{"compound": "Ir-Ag-Zn compound IrAgZn₂", "space_group": "P4/mmm, tetragonal", "method": "r²SCAN", "elastic stiffness constant C11 [GPa]": 214, "elastic stiffness constant C12 [GPa]": 106, "elastic stiffness constant C13 [GPa]": 132, "elastic stiffness constant C33 [GPa]": 143, "elastic stiffness constant C44 [GPa]": 78.9, "elastic stiffness constant C66 [GPa]": 89.7}